formula, space group, system, method, remark, result, lab value
Ge2SiSn, Pm, -, PW91, -, density of states N(E) averaged over approximately EF ± 0.4 eV 0.061 states/eV per atom, -
In3Al2As5, R3m, +2% biaxial strain in the (0001) plane, r2SCAN, -, a-axis lattice constant 4.278 Å; c-axis length 50.98 Å; density ρ 4.766 g cm⁻³; mean nearest-neighbour distance 2.556 Å; distance from arsenic to the closest atom in its first coordination shell 2.449 Å; longest As bond length in the first coordination shell 2.655 Å, -
AsNi2P, Amm2, [010] axis strained uniaxially by +3%, PBEsol, -, average volume per atom 13.1 Å^3/atom, -
Al2GaSb3, P3m1, pressure: 3 GPa, PET-OMat-S (machine-learned potential), -, lowest optical-branch frequency at the BZ center (negative for an imaginary mode) 39.90 1/cm, -
CaGa2, P63/mmc, (0001) plane strained biaxially by +1%, optB88-vdW, -, density of states N(E) averaged over approximately EF ± 0.2 eV 0.127 states/eV per atom, -
Mg3Ni4Si3, Pm, -, PBEsol, -, density of states N(E) averaged over approximately EF ± 0.2 eV 0.269 states/eV per atom, -
BaLi2S2, P-3m1, -, PBEsol, -, electron band mass 0.65 m_0, -
AlFeO3, R32, -, HSE03, -, theoretical Eg (direct) 3.640 eV; largest atomic spin magnetic moment 3.925 μB, -
NbSe5Ta, Imma, -, PBE, -, average volume per atom 28.9 Å^3/atom, -
GeHfSi3Ti3, Pm, -, PET-OMat-S (machine-learned potential), -, lowest optical-branch frequency at the BZ center (negative for an imaginary mode) 121.4 1/cm, -
GeN4Pb2Zr, Cm, -, LDA, -, electron band mass 0.47 m_0, -
GaIMnS2, P2/m, -, r2SCAN, -, average distance from the S site to its 3 nearest neighbors 2.386 Å, -
Ba3O9Ti2Zr, Amm2, (100) plane strained biaxially by +1%, PBE, -, longest Ba bond length in the first coordination shell 3.238 Å; lattice strain Δd/d0 of the (100) planes -0.660 %, -
CSTiZn, R3m, -, r2SCAN, doubtful, electron band mass 1.90 m_0, -
Cs2AuInBr6, P4/mmm, -, PBE, doubtful: it includes the strain energy of another functional's geometry, E_f -1.17 eV atom⁻¹, -
GeBi2Te4, -, sheet, r2SCAN, -, lowest optical-branch frequency at the BZ center (negative for an imaginary mode) 16.34 1/cm, -
AuMn2NiSb2, R3m, pressure: 6 GPa, PBEsol, -, average volume per atom 17.9 Å^3/atom, -
Si2TaZr, Pmmm, -, PBEsol, -, average volume per atom 16.4 Å^3/atom, -
BiPd, P21/c, -, PBE, -, density ρ 11.98 g cm⁻³; mean nearest-neighbour distance 2.894 Å; a-axis lattice constant 5.720 Å; cell length b 10.83 Å; c-axis length 5.752 Å; lattice angle β of the conventional cell 100.9 degrees, "BiPd (sobolevskite, P63/mmc): density 11.88 g/cm³ (X-ray density)"
Sc2TiFeO6, Amm2, -, r2SCAN, -, average volume per atom 16.5 Å^3/atom, -
Co3Ni4Si4, P3m1, -, LDA, -, average volume per atom 10.7 Å^3/atom, -
4H-Ge, P63/mmc, +4.5% biaxial strain in the (0001) plane, GFN1-xTB (tight binding), -, strain-induced change in total energy 36.48 meV/atom; average in-plane stress (tensile positive) 4.827 GPa, -
LuO3Y, P3m1, [11-20] axis strained uniaxially by +0.5%, PET-OMat-S (machine-learned potential), -, average volume per atom 13.2 Å^3/atom, -
InAl2GaO6, R3, +3% biaxial strain in the (0001) plane, PBE, -, average volume per atom 10.4 Å^3/atom, -